Q: What does r2SCAN+D4 give for Bi2 S3 Sb2 in R-3m?
A: The density is 6.42 g/cm³, the energy above competing phases is 35 meV/atom and the states at Fermi level is 0.03 per eV per atom.